DFT results

GaAs, Fe interstitial (Fe<sub>i</sub>), charge +1, spin 3/2, about C3v symmetry, nucleus: As with 4 Ga at 2.47 to 2.53 Å and 1 Fe at 2.78 Å, 2.78 Å from the atom with the most spin, mean of 3 alike by r²SCAN on HSE06 geometries -> C<sub>Q</sub>(⁷⁵As) 22.2 MHz, atomic spin population (Voronoi partitioning) 0.020 electrons